## In3Al5Sb7As in R3m, rhombohedral
PET-MAD-S 1.6+D3(BJ) (machine-learned potential) results
lowest ω_opt(Γ) (< 0 if imaginary): 20.78 cm⁻¹

## ScNi2TaO6 in R3, rhombohedral
DFT (PBEsol) results
lowest ω_opt(Γ) (< 0 if imaginary): 150.8 cm⁻¹

## C8H8BrNO2 in P2_1, monoclinic, P = 1 GPa
MACE-MPA-0+D3(BJ) (machine-learned potential) results
remark: doubtful: it relaxed to a cell whose proportions differ from the given one's by over 8%
lowest ω_opt(Γ) (< 0 if imaginary): 29.90 cm⁻¹

## Co4CuIn3 in P3m1, trigonal
MACE-MPA-0 (machine-learned potential) results
lowest ω_opt(Γ) (< 0 if imaginary): 44.33 cm⁻¹

## TiIr5 in F-43m
SevenNet-l3i5 (machine-learned potential) results
lowest ω_opt(Γ) (< 0 if imaginary): -127.6 cm⁻¹

## HfMoNb in P3m1, trigonal
DFT (PBEsol) results
lowest ω_opt(Γ) (< 0 if imaginary): 121.8 cm⁻¹

## AgZn5 in P-62m, hexagonal
DFT (PBEsol) results
lowest ω_opt(Γ) (< 0 if imaginary): 101.2 cm⁻¹

## MoAl5 in R32
DFT (PBEsol) results
lowest ω_opt(Γ) (< 0 if imaginary): 168.3 cm⁻¹

## Au2NiSn in P4/mmm, tetragonal
r2SCAN meta-GGA results
lowest ω_opt(Γ) (< 0 if imaginary): 41.74 cm⁻¹

## Sc3Hf2TaIr6 in Cmmm
MACE-MPA-0 (machine-learned potential) results
lowest ω_opt(Γ) (< 0 if imaginary): 64.52 cm⁻¹

## LaPb2 in Cmmm
SevenNet-l3i5 (machine-learned potential) results
remark: doubtful: it relaxed to a cell whose proportions differ from the given one's by over 8%
lowest ω_opt(Γ) (< 0 if imaginary): 26.21 cm⁻¹

## PbHgS2 in P4/mmm, tetragonal
BEEF-vdW results
lowest ω_opt(Γ) (< 0 if imaginary): 19.84 cm⁻¹

## LaNiO6Br in P312, trigonal
HISS results
remark: not the ground state
lowest ω_opt(Γ) (< 0 if imaginary): 125.2 cm⁻¹

## SmCuGe in P4/nmm, tetragonal
PET-OMat-S (machine-learned potential) results
remark: not the ground state
lowest ω_opt(Γ) (< 0 if imaginary): 90.75 cm⁻¹

## Pd4Ag2Au in Immm, orthorhombic
SevenNet-0 (machine-learned potential) results
lowest ω_opt(Γ) (< 0 if imaginary): 33.68 cm⁻¹

## potassium hexafluororuthenate(V) in R-3, rhombohedral
PET-OMat-S (machine-learned potential) results
lowest ω_opt(Γ) (< 0 if imaginary): 44.93 cm⁻¹

## Zr4RhCo3 in P4/mmm, tetragonal
MACE-MPA-0 (machine-learned potential) results
lowest ω_opt(Γ) (< 0 if imaginary): 45.92 cm⁻¹

## Ga2AlAs3 in Cm, monoclinic
PET-OMat-S+D3(BJ) (machine-learned potential) results
lowest ω_opt(Γ) (< 0 if imaginary): 55.99 cm⁻¹

## Sr4ZnO5 in I4, tetragonal
rigid-ion Morse (force field) results
lowest ω_opt(Γ) (< 0 if imaginary): -58.75 cm⁻¹

## zinc silicate phase II, -2% [001] uniaxial strain
DFT (PBEsol) results
lowest ω_opt(Γ) (< 0 if imaginary): 103.7 cm⁻¹
⟨ε_∞⟩: 3.482
zero-frequency electronic refractive index (directional average): 1.866
birefringence (n_e − n_o): -0.035
expt.: unstrained Zn2SiO4 (willemite, R-3): refractive index = 1.691 (at 589 nm), size of the birefringence = 0.03 (at 589 nm)

## AgCuCoSn in Pmmm, orthorhombic, strained +1.5% in shear between [010] and [100]
optB88-vdW results
lowest ω_opt(Γ) (< 0 if imaginary): 53.55 cm⁻¹

## Ba3ScMn2O9 in P-3m1, trigonal
CHGNet 0.3.0 (machine-learned potential) results
remark: not the ground state
lowest ω_opt(Γ) (< 0 if imaginary): 59.08 cm⁻¹

## Np2Rh2Sn in P4/mbm, tetragonal
PET-OMat-S (machine-learned potential) results
lowest ω_opt(Γ) (< 0 if imaginary): 62.96 cm⁻¹

## Ag5Ni3 in P2/m, monoclinic
MACE-MPA-0 (machine-learned potential) results
lowest ω_opt(Γ) (< 0 if imaginary): 45.85 cm⁻¹